DFT results

Crystal, Space group, Theory, Remark, Highest optical phonon frequency at Γ [cm-1]
Pb5ZnSe6, "C2/m, no. 12", PET-OMat-S (machine-learned potential), without LO-TO splitting, 151